DFT results

## Cd4Te3Se (P63mc)
PET-MAD-S 1.6+D3(BJ) (machine-learned potential) results
mixing energy relative to CdTe and CdSe in the P63mc structure: 6.704 meV atom⁻¹